Compound & Space group & Case & Theory & Remark & Result \\
\hline
Se7 Ta1 Te1 V1 & No. 1 & - & PET-OMat-S (machine-learned potential) & - & compression modulus 45 GPa \\
orthorhombic PdSe2 & Pbca & neutral Li interstitial, 24-atom cell & DFT-r2SCAN & - & D(E) averaged from about 0.4 eV below to about 0.4 eV above E$_F$ 0.562 states/eV per atom \\
WSTe & R3m & sheet, 2 layers & DFT (LDA) & doubtful & electron affinity χ 5.8 eV \\
NbCrGe & P-62m & (10-10) surface, 5.8 Å film & DFT-r2SCAN & doubtful: it includes the strain energy of another functional's geometry & surface energy per unit area 2.6 J/m² \\